Q: What does DFT-PBE give for the neutral v_{Mg} defect (site 1 of 3) in ordered Mg₀.₇₅Cd₀.₁₂₅Zn₀.₁₂₅O (P4/mmm) (32-atom cell, from the pure elements)?
A: The formation energy E_f is 6.97 eV.

Q: What does AM05 give for the neutral v_{Ta} defect in ordered Ta₀.₅Nb₀.₅C (P-6m2) (36-atom cell, from the pure elements) (remark: doubtful: it includes the strain energy of another functional's geometry)?
A: The formation energy E_f is 4.62 eV.

Task: estimate the DFT-PBEsol result for a neutral Th vacancy in ThNi2 (Fd-3m) (24-atom cell, Th-rich).
Answer: formation energy E_f -0.89 eV

Task: estimate the DFT-PBE result for the neutral C_{Si} defect in SnSi₃CGe₃ (R3m) (32-atom cell, from the pure elements).
Answer: formation energy E_f 2.73 eV

Q: What does DFT-PBE give for the neutral v_{Cu} defect in Li₂CuO₂ (Immm) (25-atom cell, from the pure elements) (remark: doubtful: it includes the strain energy of another functional's geometry)?
A: The formation energy E_f is 0.83 eV.

Q: What does DFT-PBEsol give for the neutral Va_{C} defect (next to 1 Al and 3 V) in AlVC₂ (P3m1) (32-atom cell, from the pure elements) (remark: doubtful: it includes the strain energy of another functional's geometry)?
A: The formation energy E_f is 0.10 eV.

Q: What does DFT (LDA) give for the neutral v_{Sb} defect (next to 4 Al) in ordered Ga₀.₄Al₀.₆As₀.₆Sb₀.₄ (Cm) (30-atom cell, from the pure elements) (remark: doubtful: it includes the strain energy of another functional's geometry)?
A: The formation energy E_f is 3.16 eV.

Task: estimate the SevenNet-l3i5 (machine-learned potential) result for the neutral v_{C} defect (next to 4 Si) in ordered Ge₀.₅SiSn₀.₅C (P3m1) (24-atom cell, from the pure elements).
Answer: formation energy E_f -0.84 eV

Task: estimate the DFT-PBE result for the neutral v_{Ni} defect (site 6 of 8) in ordered Ni₂Ge₀.₂₅Si₀.₇₅ (Pm) (24-atom cell, from the pure elements) (remark: doubtful: it includes the strain energy of another functional's geometry).
Answer: formation energy E_f 0.60 eV

Q: What does PET-OMat-S (machine-learned potential) give for the neutral Si_{Ta} defect in TaTi₃Si₄ (Pmmm) (32-atom cell, from the pure elements)?
A: The formation energy E_f is 0.94 eV.

Q: What does LAK give for the neutral v_{O} defect (next to 1 Ir and 2 Ru) in WRu₂IrO₈ (Cmmm) (24-atom cell, from the pure elements) (remark: doubtful: it includes the strain energy of another functional's geometry)?
A: The formation energy E_f is 3.32 eV.

Q: What does DFT-PBE give for the neutral Hᵢ defect in YNbO₄ (P2/c) (24-atom cell, from the pure elements)?
A: The formation energy E_f is 1.70 eV.

Task: estimate the revPBE result for the neutral v_{O} defect (site 3 of 4) in MnZnO₂ (P1) (32-atom cell, from the pure elements) (remark: doubtful: it includes the strain energy of another functional's geometry).
Answer: formation energy E_f 3.39 eV

Task: estimate the MACE-MPA-0 (machine-learned potential) result for the neutral v_{Cl} defect in K₃ClI₂ (C2/m) (under +2.4% of biaxial strain in the (11-20) plane (on the ordered crystal's own axes), 24-atom cell, from the pure elements) (remark: doubtful).
Answer: formation energy E_f 3.99 eV

Task: estimate the MACE-MPA-0 (machine-learned potential) result for a neutral Se vacancy (6-fold site) in a sheet of Sc4Se3Te3 (20-atom cell, from the pure elements).
Answer: formation energy E_f 3.82 eV

Task: estimate the PET-OMat-S (machine-learned potential) result for the neutral v_{Se} defect (site 5 of 7) in GeBiSb₃Se₇ (P3m1) (36-atom cell, from the pure elements) (remark: doubtful: it includes the strain energy of another functional's geometry).
Answer: formation energy E_f 1.53 eV

Task: estimate the DFT-r2SCAN result for the neutral Fᵢ defect in K₃Ta₂NbO₉ (P4/mmm) (30-atom cell, from the pure elements).
Answer: formation energy E_f 0.77 eV

Q: What does rev-vdW-DF2 give for the neutral v_{Se} defect in NbWSe₂Te₂ (P-6m2) (24-atom cell, from the pure elements)?
A: The formation energy E_f is 2.57 eV.

Task: estimate the PBE+D3(BJ) result for the neutral v_{Se} defect (site 6 of 7) in ordered WS₀.₂₅Se₁.₇₅ (P3m1) (36-atom cell, from the pure elements).
Answer: formation energy E_f 3.18 eV

Task: estimate the PBE+rVV10L result for the neutral Liᵢ defect in CdInGaSe₄ (I-4) (35-atom cell, from the pure elements) (remark: doubtful: it includes the strain energy of another functional's geometry).
Answer: formation energy E_f -1.05 eV

Q: What does DFT (LDA) give for the neutral v_{N} defect (next to 4 In and 2 Sc) in ordered Sc₀.₅In₀.₅N (P-1) (24-atom cell, from the pure elements) (remark: doubtful: it includes the strain energy of another functional's geometry)?
A: The formation energy E_f is 2.23 eV.

Q: What does r2SCAN+D3(BJ) give for the neutral Moᵢ defect in MoSSe (P-3m1) (24-atom cell, from the pure elements)?
A: The formation energy E_f is 1.78 eV.

Q: What does DFT (LDA) give for the neutral v_{C} defect (site 1 of 3) in Ge₂SiC₃ (Cm) (36-atom cell, from the pure elements) (remark: doubtful: it includes the strain energy of another functional's geometry)?
A: The formation energy E_f is 1.96 eV.

Task: estimate the DFT-r2SCAN result for the neutral v_{Al} defect in YPdAl (P31m) (27-atom cell, from the pure elements).
Answer: formation energy E_f 1.88 eV

Q: What does BLYP give for the neutral v_{Si} defect (site 3 of 4) in ordered Sn₀.₂Si₀.₈C (P3m1) (30-atom cell, from the pure elements) (remark: doubtful: it includes the strain energy of another functional's geometry)?
A: The formation energy E_f is 6.54 eV.

Task: estimate the DFT-r2SCAN result for a neutral O vacancy (site 4 of 6) in ZnSiO3 (Cm) (40-atom cell, from the pure elements) (remark: doubtful: it relaxed to a cell whose proportions differ from the given one's by over 8%).
Answer: formation energy E_f 5.73 eV

Task: estimate the r2SCAN+SOC result for the neutral Cᵢ defect in Nb₃Sb (P4₂/mmc) (under -2.4% of biaxial strain in the (001) plane, 32-atom cell, Nb-rich) (remark: doubtful: it includes the strain energy of another functional's geometry).
Answer: formation energy E_f 2.94 eV

Task: estimate the LAK result for the neutral v_{O} defect in rutile-type SiO₂ (24-atom cell, Si-rich) (remark: doubtful: it includes the strain energy of another functional's geometry).
Answer: formation energy E_f 2.68 eV

Task: estimate the DFT-PBE result for the neutral Ga_{Al} defect (site 1 of 2) in ordered In₀.₂₅Ga₀.₂₅Al₀.₅N (Pm) (32-atom cell, from the pure elements) (remark: doubtful: it includes the strain energy of another functional's geometry).
Answer: formation energy E_f 2.00 eV

Q: What does SevenNet-0 (machine-learned potential) give for a neutral O vacancy in Rh2O3 (R-3c) (40-atom cell, Rh-rich)?
A: The formation energy E_f is 1.74 eV.

Q: What does PET-OMat-S+D3(BJ) (machine-learned potential) give for the neutral v_{Se} defect (site 4 of 4) in HfSSe (Pm) (24-atom cell, from the pure elements)?
A: The formation energy E_f is 3.57 eV.

Task: estimate the DFT (LDA) result for the neutral v_{S} defect (next to 3 W) in WCrS₂Se₂ (P3m1) (24-atom cell, from the pure elements) (remark: doubtful: it includes the strain energy of another functional's geometry).
Answer: formation energy E_f 4.04 eV